| Formula | Symmetry | Method | Frequency of the highest polar LO mode [cm⁻¹] |
|---|---|---|---|
| BaMn2Bi2 | #139 | r2SCAN+rVV10 and HSE06 | 189 |